DFT results

crystal & space group & theory & reflectance (450 nm) [%] & reflectance (550 nm) [%] & reflectance (633 nm) [%] & reflectance (650 nm) [%] \\
\hline
TiMnPtGa & F-43m & DFT (r2SCAN) & 49 & 56 & 53 & 52 \\
Ta4BC2 & Cmcm, orthorhombic & DFT (r2SCAN) & 48 & 55 & 59 & 59 \\
La3Ag4Sn4 & Immm, orthorhombic & DFT (r2SCAN) & 52 & 49 & 49 & 49 \\
TaGeSi & P3212 & DFT (r2SCAN) & 54 & 56 & 50 & 49 \\
FeInO & P4/mmm & r²SCAN+rVV10 & 59 & 69 & 70 & 71 \\
Zr3RhZn2 & P4/mmm, tetragonal & DFT (r2SCAN) & 45 & 58 & 62 & 62 \\
Y4BTe3 & Cmmm, orthorhombic & r²SCAN+rVV10 & 28 & 25 & 28 & 29 \\
Tb2Mo3Si4 & P21/c, monoclinic & DFT (r2SCAN) & 47 & 48 & 49 & 49 \\